C26H20B2Cl2N4O4 (P-1) by r²SCAN+rVV10 -> splitting of the top two valence bands 0.10 eV
AgCl6NaPb2 (R3) by r²SCAN+rVV10 -> E_form -1.39 eV/atom